First-principles data

compound, case, theory, remark, result
bare Cu(111) surface, "reaction NMe2* + H* → HNMe2 (ligand's removal by adsorbed hydrogen; following HNMe2 → NMe2* + H*), lateral cell area of 0.88 nm²", RPBE//r2SCAN+rVV10, not checked against measurements, activation barrier from the start of the path 0.76 eV; barrier for the back reaction of the adsorbed products 1.73 eV
a-GeSe, "reaction Ge-Se + HCl → Ge-Cl + H-Se of one molecule with one Ge-Se bond, attack on Ge bonded to 4 Se, cleaving one typical 2.4 Å bond to Se that bridges 2 Ge at 98°", PBE0-D3(BJ) on r2SCAN+rVV10 geometries, "barely checked against measurements; a learned potential made the glass; probably about 0.2 eV too low, to judge by coupled cluster on molecules; the highest of 2 saddles; a higher saddle may lie on the way", energy of the transition state with respect to the separated reactants (free molecule and glass) 0.84 eV; E_act with respect to the molecule's most favorable state next to the bond 0.90 eV
one Ag adatom on the Ti(0001) surface biaxially compressed by 1.5%, -, PBEsol, the program warned about an electronic state, "nearest-neighbour distance to Ti at the saddle point for the most facile hop 2.67 angstrom; perpendicular height at the transition state for the most favourable hop, referenced to the clean surface's highest atom 2.05 angstrom; size of the adatom's Hirshfeld spin moment at the activated state of the easiest hop 0.02 μ_B"
adsorbate-free β-Si3N4(0001), "surface Si atom (bonded to 3 N, and to N of the adsorbate; 0.2 Å below the adsorbate-free surface's top heavy atom; Si-N 1.63 to 1.79 Å, Si-adsorbate N 1.86 Å) beside intact adsorbed SiH2(NEt2)2, surface concentration Γ = 0.67 nm⁻²", HSE06 ΔSCF on r2SCAN+rVV10 geometries, "its lab check passed, but had no case like this; the surface is metastable, as it has a lower form; partly dissociated, with a bond stretched by over 18%; at best metastable, as a reacted form is lower", binding energy E_b of the silicon 2p3/2 level with respect to the vacuum level of the surface without adsorbates (calibrated to one measured line) 106.79 eV; ΔE_B(Si 2p3/2) relative to the substrate line -0.02 eV